Simulation summary

Task: estimate the DFT (r2SCAN) result for Cd2SnSiAs4 [#82].
Answer: λ (r2SCAN, 0.1 holes/atom) 0.56, r2SCAN logarithmically averaged phonon energy ħω_log at a doping of 0.1 holes per atom 11.2 meV, r2SCAN superconducting transition temperature from anisotropic theory with 0.1 holes per atom 2.3 K and r2SCAN superconducting transition temperature at a doping of 0.1 holes per atom 2.0 K